DFT results

When AuI2K in I4/mcm is calculated with HSE06, the calculated bandgap is 3.73 eV. When Ca2F7Y in P-1 is calculated with PBEsol, the calculated bandgap is 7.38 eV.